First-principles data

With r2SCAN, we obtain for a defect pair of C on the Si site and C on the Si site in β-Si₃N₄ in P6₃/m (charge -2, Cs symmetry, local vibrational mode: the highest of 3 found about its light atoms, shared by the defect's C and C) (remark: further local modes may be missing) a Δω_harm (¹²C→¹³C at both defect C atoms) of -29.4 cm^-1.
With RPBE on r²SCAN+rVV10 geometries, we obtain for one Zn atom on free-standing pristine monolayer 1H-MoTe2 (remark: the same calculation in r2SCAN+rVV10 missed its lab check) a −ΔE_ads at the most stable site, relative to the free atom of -0.13 eV and a transition-state energy for penetration relative to the free atom of 2.56 eV.
With PBEsol ΔSCF on HSE06 geometries, we obtain for a Hf atom (bonded to 5 O at 1.94 to 2.13 Å; 4.3 Å into the amorphous HfO2 from the interface) in a stack of amorphous Al₂O₃ with an amorphous HfO₂ overlayer (remark: atoms' shifts narrowly missed their lab check; one small model of the interface; the frozen core made Hf's shifts 21% too large in test molecules) a Hf 4f XPS peak shift towards higher binding energy from the average position inside the amorphous HfO₂ of 0.01 eV, a Hf 4f binding energy shift without final-state screening, measured from the average line inside the amorphous HfO₂ of -0.08 eV and a ΔBE(Hf 4f) from final-state screening (vs. a-HfO₂ interior average) of 0.09 eV.
Calculations on gaseous RhBr4 (name: rhodium tetrabromide) with ωB97M-V//ωB97X-D3(BJ) (remark: not checked against measurements; a ground state's spin is unsure) yield an adiabatic electron affinity of 4.64 eV and a VDE (anion) of 5.19 eV.